Calculated properties

amorphous In-Ga-Zn oxide (In:Ga:Zn = 2:1:3), Zn atom (bonded to 4 O; to 5 O without the defect; 2.02 Å from the defect) at an O vacancy (charge 0; the missing O was bonded to 1 In, 2 Ga and 1 Zn; nearest metals Ga at 1.5 Å, In at 1.9 Å, Zn at 2.0 Å, Ga at 2.4 Å and In at 3.2 Å); HSE06 on r2SCAN geometries (remark: such values missed their lab check; a learned potential made the glass); ⁶⁷Zn C_Q 13.7 MHz
gas-phase dissociative electron attachment e⁻ + GeCpCl3 → GeCpCl2⁻ (rearranged) + Cl; ωB97M-V//ωB97X-D3(BJ) (remark: not checked against measurements); thermochemical threshold at 0 K 0.44 eV